With PBEsol on rescaled r²SCAN geometries, we obtain for interstitial Cl in Mo3Si (Pm-3n) (another low site, Cl next to 1 Si and 3 Mo, 1.39 Å from the nearest ideal Si site) (remark: not checked against measurements) an energy relative to the most stable r2SCAN site (Cl with 1 Si and 3 Mo neighbors) excluding zero-point energy of 0.08 eV.
With PBEsol on rescaled r²SCAN geometries, we obtain for a chlorine interstitial (Cl$_{\mathrm{i}}$) in RhSi (Pnma) (another low site, Cl takes a site of Si and pushes that atom out, Cl next to 6 Rh and 1 Si, host Si displaced off the lattice sites, 0.48 Å from the nearest ideal Si site) (remark: not checked against measurements) an energy relative to the most stable r2SCAN site (Cl with 4 Rh and 3 Si neighbors, host Si displaced off the lattice sites) excluding zero-point energy of 0.29 eV.